Calculated properties

[BEEF-vdW on rev-vdW-DF2 geometries] Co(0001) (clean surface), ordered monolayer of the phosphonic acid C7H9O3P (R-PO(OH)2 → RPO3H* + ½ H2, R = benzyl), packing density 4.76 molecules/nm², 2 per supercell (remark: not checked against measurements; uncertain by about 0.2 μB): FM slab spin moment difference, coated minus uncoated = -0.1 μB per molecule
[rev-vdW-DF2] Ni(111) (clean surface), ordered monolayer of the thiol C18H38S (R-SH → RS* + ½ H2, R = octadecyl), packing density 4.81 molecules/nm², 1 per supercell (remark: not checked against measurements; uncertain by about 0.2 μB): FM slab spin moment difference, coated minus uncoated = -0.5 μB per molecule